| Crystal | Symmetry | System | Method | Remark | Result | lab value |
|---|---|---|---|---|---|---|
| BaSi2O4(OH)2·2H2O | P21/c | (100) surface, ending in H over half a plane of O2H2 and OH, from the bulk band edges | HSE | - | valence band maximum below the vacuum level 7.72 eV | - |
| LaTiSbO₆ | P3̄1c | (101̄0) face, outermost layer half a layer of La₂O₄, subsurface TiSb, from the bulk band edges | HSE | - | E_vac − E_CBM 2.84 eV | - |
| Ba3Ta2VO9 | P-3m1 | (0001) surface, ending in half a plane of V over Ba | r2SCAN+U | - | empty surface state depth below EC 0.52 eV; isotropic surface stress f (tensile positive) -1.0 N/m | - |
| SrAu₂SnSe₄ | I222 | Li substitutional on Sr (Li_Sr) | HSE | - | (0/-) acceptor level above the valence band 0.04 eV; (0/-) acceptor level below the conduction band 1.27 eV | - |
| Zr2TiPd4As4 | Pm | (001) surface, ending in half a plane of As over Pd, Pd, As and Ti | r²SCAN | - | work function φ 4.81 eV | - |
| GeSiS₃ | P2₁/c | Al substitutional on Si (Al_Si) | r2SCAN+rVV10 with HSE06 band edges | further charges may be stable | no. of unpaired e⁻ (charge 0) 1; no. of unpaired e⁻ (charge -1) 0.00 | - |
| Ta₂O₅ (ditantalum pentoxide) | C2/m | (100) face, outermost layer O, subsurface TaO, from the bulk band edges | r²SCAN | - | E_vac − E_CBM 4.34 eV | Ta2O5 (phase not stated): electron affinity 3.2 eV |
| MgHgSi₂P₄ | I4̄ | O substitutional on P (O_P), under the most favorable growth conditions for the defect | r2SCAN with HSE06 band edges | further charges may be stable | formation energy (charge +1, Fermi level at VBM) 1.18 eV; formation energy (charge 0, Fermi level at VBM) 2.57 eV; formation energy (charge -1, Fermi level at VBM) 3.85 eV; formation energy (charge -2, Fermi level at VBM) 6.21 eV; formation energy (charge -3, Fermi level at VBM) 8.76 eV | - |
| wurtzite gallium monophosphide | - | Ga monovacancy (V_Ga), under the most favorable growth conditions for the defect | r2SCAN with HSE06 band edges | further charges may be stable | defect formation energy E^f for a mid-gap Fermi level 2.72 eV | - |
| Cu₂CdGeTeSe₃ | Cm | Mg substitutional on Cu (Mg_Cu) | HSE | further charges may be stable | (+/0) donor level above the valence band 0.80 eV; (+/0) donor level below the conduction band 0.00 eV | - |
| defect chalcopyrite zinc aluminum selenide | - | Al monovacancy (V_Al), Wyckoff site 2b, x = 0, y = 0, z = 0.5, growth conditions minimizing the defect formation energy | r2SCAN with HSE06 band edges | - | formation energy (charge +1, Fermi level at VBM) 1.82 eV; formation energy (charge -2, Fermi level at VBM) 5.40 eV; formation energy (charge -3, Fermi level at VBM) 7.71 eV | - |
| Cu₂HgGe₀.₆Sn₀.₄S₄ | I4̄2m | randomly mixed alloy | HSE | - | calculated band gap Eg 0.92 eV | - |
| Mg0.25Mn0.75V2O4 | I41/a | random alloy | r2SCAN+U | - | mean separation between nearest-neighbor magnesium and oxygen atoms 1.98 Å; mean separation between nearest-neighbor manganese and oxygen atoms 2.03 Å | - |
| AgMg2GaS4 | I-42m | Ga vacancy | HSE | further charges may be stable | (0/-) acceptor level above the valence band 1.40 eV; (0/-) acceptor level below the conduction band 1.87 eV; (-/3-) transition level above the valence band 2.43 eV; (-/3-) transition level below the conduction band 0.84 eV | - |
| Sn₂TeSe₆ | C2/m | Sb substitutional on Te (Sb_Te) | r2SCAN+rVV10 with HSE06 band edges | - | no. of unpaired e⁻ (charge +1) 0.00; no. of unpaired e⁻ (charge 0) 1; no. of unpaired e⁻ (charge -1) 0.00 | - |
| KNdS₂ | R3̄m | S monovacancy (V_S) | r2SCAN+rVV10 with HSE06 band edges | further charges may be stable | full width at half maximum of the emission band at 300 K for hole capture at charge +1 0.46 eV | - |
| CdGeAsP | I2₁2₁2₁ | O substitutional on As (O_As), under the most favorable growth conditions for the defect | r2SCAN with HSE06 band edges | - | formation energy (charge +1, Fermi level at VBM) 1.50 eV; formation energy (charge 0, Fermi level at VBM) 2.32 eV; formation energy (charge -1, Fermi level at VBM) 2.52 eV | - |
| chalcopyrite MgSnAs₂ | - | As monovacancy (V_As) | r2SCAN+rVV10 with HSE06 band edges | - | full width at half maximum of the emission band at 300 K for hole capture at charge -1 0.26 eV | - |
| InGaZnO₄ (indium gallium zinc oxide) | P2/m | pair made of a H interstitial defect and a H interstitial defect (Hᵢ–Hᵢ), alloy with ordered site occupancy | PBE0 | - | association energy for (Hᵢ–Hᵢ)•• from Hᵢ• + Hᵢ• (positive = bound) -0.26 eV | - |
| La2O3 | P-3m1 | P migration by the interstitial mechanism, hexagonal, charge -1 | r²SCAN | - | migration energy barrier Em parallel to the (0 0 1) plane 1.07 eV; upper bound to the energy barrier for migration in three dimensions 1.77 eV | - |
| BeGeN₂ | I4̄2d | C substitutional on N (C_N) | r2SCAN with HSE06 band edges | - | photoluminescence linewidth at 300 K for recombination of a conduction-band electron with the defect in charge state 0 0.65 eV | - |
| SrCu₂GeS₄ | P3₂21 | (0001) face, outermost layer half a layer of Sr, subsurface S, from the bulk band edges | r²SCAN | - | valence band maximum below the vacuum level 3.74 eV | - |
| Be₂Ge₂AsP₃ | C2 | Sb substitutional on Ge (Sb_Ge) | HSE | - | (+/0) donor level above the valence band 1.44 eV; (+/0) donor level below the conduction band 0.04 eV | - |
| AgCu₃In₄Te₈ | P1 | (102) face, outermost layer 2 Te, subsurface AgCuIn₂, from the bulk band edges | r2SCAN+rVV10 | - | valence band maximum below the vacuum level 4.87 eV | - |
| Si₀.₉₃₃Tc₀.₀₆₇C | F4̄3m | randomly mixed alloy | r²SCAN | - | atomic volume 10.5 Å³ per atom | - |
| IrF₄ (iridium(IV) fluoride) | Fdd2 | (110) face, outermost layer half a layer of F, subsurface half a layer of F and F, from the bulk band edges | r²SCAN | - | valence band maximum below the vacuum level 7.82 eV | - |
| Ti₃SiN₂ | P6₃/mmc | Cu as a dilute alloying solute | r²SCAN | it replaces Si | solution energy E_sol at solute saturation 0.20 eV; relaxation volume ΔV_rel 0.9 Å³ per solute atom | - |
| BeCdSn2As4 | I-4 | Cd on Sn's site, site 2b at 0 0 0.5 | r2SCAN+rVV10 with HSE06 band edges | further charges may be stable | (-/2-) double acceptor level above the valence band 0.14 eV; (-/2-) double acceptor level below the conduction band 0.70 eV | - |
| tetragonal perovskite barium metatitanate | - | W substitutional on Ti (W_Ti) | r2SCAN with HSE06 band edges | further charges may be stable; By its imaginary polar vibration the perfect crystal would distort at 0 K, and these numbers are for the undistorted form | no. of unpaired e⁻ (charge +2) 0.00; no. of unpaired e⁻ (charge +1) 1 | - |
| YInO₃ | Ia3̄ | randomly mixed alloy | r²SCAN | - | ΔEf -2.83 eV/atom | - |
| Rb3Pr3P4S16 | P-1 | Cl on S's site, site 2i at 0.27 0.08 0.7 | r2SCAN+rVV10 with HSE06 band edges | 4f levels left out | (+/0) donor level above the valence band 1.56 eV; (+/0) donor level below the conduction band 1.71 eV; (0/-) acceptor level above the valence band 1.63 eV; (0/-) acceptor level below the conduction band 1.64 eV | - |
| Sr₃IrO₆ | R3̄ | (112̄0) face, outermost layer O (out of SrO₂), subsurface 2 Sr, from the bulk band edges | r²SCAN | - | valence band maximum below the vacuum level 3.71 eV | - |